DFT results

DFT (PBEsol) predicts that a Cr-for-Ge substitution (CrGe) in zinc-blende Ge0.5Si0.5 (ordered model, neutral, 2 unpaired electrons) (remark: from a small supercell, whose images affect the defect strongly) has an onsite force constant Φ_ii of the chromium atom along any direction of 11.2 eV/Å².